Computed values

indium gallium zinc oxide in R3m, rhombohedral, Nb substitutional on In, ordered approximant, net defect charge +2 e | hybrid DFT (HSE06) (remark: its small supercell probably lowers the symmetry) | d(Nb–O) to the closest O atom: 1.96 Å | Nb–O stretching force constant for the nearest O atom: 8.2 eV/Å² | d(Nb–O) for the 2nd–3rd nearest O atoms: 1.97 Å | radial force constant k$_r$ between Nb and each of the 2nd to 3rd closest neighbouring O atoms: 7.7 eV/Å² | distance from Nb to each of its 4th through 5th closest O neighbors: 2.05 Å | k$_{stretch}$(Nb–O) for the 4th–5th nearest O: 2.7 eV/Å²
magnesia, Nb substitutional on Mg, charge-neutral, N↑ − N↓ = 3 | DFT-PBEsol | interatomic separation r(Nb-O) for the 6 O atoms closest to Nb: 2.20 Å | k$_{stretch}$(Nb–O) for the 6 nearest O atoms: 7.2 eV/Å²